At the HISS level, a vacancy of C next to a vacancy of C in 4H-SiC (P63mc) (on the hexagonal site of C and the quasi-cubic site of C, net spin 0 μB at charge +2 and 1 μB at charge +1) (remark: such values missed their lab check) shows a PL band width W(0 K) for electron capture by the +2 state of 0.41 eV and a free-to-bound emission linewidth at 0 K (hole capture in charge state +1) of 0.41 eV.

At the HISS level, Pd on Si's site next to interstitial H in diamond cubic Si (Fd-3m) (net spin 0 μB at charge +1 and 1 μB at charge 0) (remark: such values missed their lab check) shows a PL band width W(0 K) for electron capture by the +1 state of 0.09 eV and a free-to-bound emission linewidth at 0 K (hole capture in charge state 0) of 0.12 eV.

At the r2SCAN meta-GGA level, Pd on Si's site in alpha-quartz SiO2 (P3221) (net spin 2 μB at charge 0 and 1 μB at charge -1, in a metastable form at charge 0) (remark: a lower state was found; such values missed their lab check) shows a PL band width W(0 K) for electron capture by the 0 state of 0.53 eV and a free-to-bound emission linewidth at 0 K (hole capture in charge state -1) of 0.52 eV.

At the DD-r2SCAN level, an interstitial iridium atom in beta-Si3N4 (P6_3/m, hexagonal) (net spin 1 μB at charge +2 and 2 μB at charge +1) (remark: such values missed their lab check) shows a PL band width W(0 K) for electron capture by the +2 state of 0.65 eV.

At the HSE06 hybrid DFT level, an interstitial copper atom in monoclinic HfO2 (net spin 0 μB at charge +1 and 1 μB at charge 0) (remark: one charge is never the lowest (negative U); the host also self-traps holes; such values missed their lab check) shows a free-to-bound emission linewidth at 0 K (hole capture in charge state 0) of 0.54 eV.

According to DD-r2SCAN, aluminum substituting for silicon in zircon-type HfSiO4 (net spin 1 μB at charge 0 and 0 μB at charge -1) (remark: the same atoms are lower as another defect; such values missed their lab check) has a PL band width W(0 K) for electron capture by the 0 state of 0.61 eV.

According to HISS, an interstitial carbon atom in beta-Ga2O3 (C2/m, monoclinic) (net spin 1 μB at charge -1 and 0 μB at charge -2) (remark: the host also self-traps holes; such values missed their lab check) has a free-to-bound emission linewidth at 0 K (hole capture in charge state -2) of 0.57 eV.

According to HISS, Cr on Al's site in alpha-Al2O3 (R-3c) (net spin 3 μB at charge 0 and 4 μB at charge -1) (remark: such values missed their lab check) has a free-to-bound emission linewidth at 0 K (hole capture in charge state -1) of 0.81 eV.

According to DD-r2SCAN, Cu on In's site in bixbyite In2O3 (Ia-3) (on the In site with 6 O neighbours at a mean 2.19 Å, net spin 2 μB at charge 0 and 1 μB at charge -1, in a metastable form at charge 0) (remark: the host also self-traps holes; such values missed their lab check) has a free-to-bound emission linewidth at 0 K (hole capture in charge state -1) of 0.42 eV.

According to HSE06 hybrid DFT, a vacancy of Si next to interstitial F in zinc-blende SiGe (F-43m) (an ordered alloy, net spin 1 μB at charge 0 and 2 μB at charge -1) (remark: the same atoms are lower as another defect; the spin is unsure; such values missed their lab check) has a PL band width W(0 K) for electron capture by the 0 state of 0.10 eV and a free-to-bound emission linewidth at 0 K (hole capture in charge state -1) of 0.09 eV.

According to HISS, Ga on Hf's site in HfZrO4 (Pc) (net spin 1 μB at charge 0 and 0 μB at charge -1) (remark: the same atoms are lower as another defect; such values missed their lab check) has a PL band width W(0 K) for electron capture by the 0 state of 0.57 eV.

According to HSE06 hybrid DFT, a vacancy of Ge next to interstitial F in diamond-cubic Ge (Fd-3m) (net spin 1 μB at charge 0 and 2 μB at charge -1) (remark: the spin is unsure; such values missed their lab check) has a PL band width W(0 K) for electron capture by the 0 state of 0.08 eV and a free-to-bound emission linewidth at 0 K (hole capture in charge state -1) of 0.05 eV.